orthorhombic HfGe [Pnma], dilute V impurity; PBEsol; V solution energy E_sol 0.40 eV; ΔH_sol(V) at saturation 1.19 eV; volume change per V solute atom -6.2 Å³